DFT results

crystal	space group	system	method	remark	result
c-Si	-	interstitial Hf atom, charge +1, spin 3/2, about Td symmetry, nucleus: Hf with 10 Si at 2.51 to 2.80 Å, part of the defect and with the most spin	DD-PBE0 on HSE06 geometries	hardly checked against measurements for such a metal; the orbital term is left out, and may be large; the isotropic part lacks core polarization	isotropic ¹⁷⁷Hf hyperfine coupling a -0.25 MHz; axial ¹⁷⁷Hf hyperfine coupling b (A∥ = a + 2b) 0.00 MHz
hydroxylated monoclinic HfO$_2$(-111) surface (2.3 terminal OH/nm², 2.3 bridging OH/nm²)	-	Si atom (bonded to 3 O and C, and to O of the surface) of intact adsorbed (3-aminopropyl)triethoxysilane, coverage 0.76 × 10¹⁴ cm⁻²	PBEsol ΔSCF on r2SCAN+rVV10 geometries	its lab check passed, but had no case like this; partly dissociated, with a bond stretched by over 18%; a bond of the surface opens	core-level Si 2p3/2 binding energy (from the vacuum level of the adsorbate-free surface, calibrated to one measured line) 106.52 eV
wurtzite GaN	P63mc	vacancy of Ga next to interstitial F, charge -1, spin 1/2, about C1 symmetry, nucleus: Ga with 4 N at 1.93 to 1.95 Å, 1.93 Å from the atom with the most spin	HSE	the sign means little, as η is near 1	quadrupole coupling eQVzz/h of ⁶⁹Ga 10.7 MHz; field-gradient asymmetry η 0.96
RuCp2 adsorbed on bare RuAl(110)	-	molecular adsorption, coverage 1.00 nm⁻²	vdW-DF2	the same calculation in r2SCAN+rVV10 missed its lab check; at best metastable, as a reacted form is lower in r2SCAN+rVV10	adsorption energy (negative if bound) -0.50 eV
reaction Ru(dmpd)2(g) + 39 O3(g) → Ru(s) + 14 CO2(g) + 39 O2(g) + 11 H2O(g)	-	dmpd: 2,4-dimethylpentadienyl	optB88-vdW//rev-vdW-DF2	this method missed its lab check, putting depositions too far uphill	electronic reaction energy -133.95 eV; reaction free energy with each gas at 1 bar (200 °C) -150.04 eV; reaction free energy with each gas at 1 bar (300 °C) -153.53 eV; reaction free energy with each gas at 1 bar (400 °C) -156.93 eV
α-quartz SiO2	P3221	Ir on Si's site, in the growth that favours it most, with chemical potentials relative to the elements of -0.66 eV for Ir and -6.86 eV for Si	r2SCAN with HSE06 band edges	not converged with the cell's size; an unsure finite-size correction; not checked against measurements	formation energy with Fermi level at valence band top (charge +2) 1.14 eV; formation energy with Fermi level at valence band top (charge -2) 15.12 eV; formation energy with Fermi level at valence band top (charge -3) 22.23 eV; formation energy with Fermi level at valence band top (charge -4) 29.51 eV
gas-phase reaction Se(vinyl)2 → Se(vinyl) + vinyl	-	-	r2SCAN-D4//PBE0-D3(BJ)	not checked against measurements	bond dissociation enthalpy at 298 K 282.2 kJ/mol
Se–Sn pair (neutral atoms, isolated)	-	pair energy minus the sum of the isolated-atom energies, lowest state found	scalar-relativistic r2SCAN	not checked against measurements	interaction energy (0.3 Å apart) 10175.7 eV; interaction energy (0.35 Å apart) 6888.2 eV; interaction energy (0.4 Å apart) 4874.8 eV; interaction energy (0.45 Å apart) 3432.6 eV; interaction energy (0.5 Å apart) 2469.6 eV; interaction energy (0.6 Å apart) 1388.5 eV